Simulation summary

Q: What does HSE06 give for Cu<sub>2</sub>HgGeSe<sub>2</sub>Te<sub>2</sub> [Fmm2, No. 42]?
A: The N(E) within ~0.4 eV of E<sub>F</sub> is 0.042 states/eV per atom.

Task: estimate the r²SCAN result for Pt replacing Ni (Pt<sub>Ni</sub>) (site 2 of 3) in Ca-Hf-Ni compound CaHf<sub>2</sub>Ni<sub>9</sub> [C2/m, No. 12] (1/27 substitution).
Answer: N(E) within ~0.4 eV of E<sub>F</sub> 0.862 states/eV per atom, DOS spin polarization near E<sub>F</sub> -25.36 % and maximum local spin moment 0.317 μB

Q: What does PBEsol give for a neutral vacancy on the Zr sublattice (V<sub>Zr</sub>) (14-fold site) in Zr-Ga compound Zr<sub>2</sub>Ga [P6<sub>3</sub>/mmc, No. 194] (36 atoms per supercell)?
A: The N(E) within ~0.4 eV of E<sub>F</sub> is 0.876 states/eV per atom.

Task: estimate the HSE06 result for a neutral vacancy on the Mg sublattice (V<sub>Mg</sub>) (12-fold site) in Ca-Mg-Cu compound CaMg<sub>6</sub>Cu<sub>6</sub> [P6/mmm, No. 191] (39 atoms per supercell).
Answer: N(E) within ~0.4 eV of E<sub>F</sub> 0.331 states/eV per atom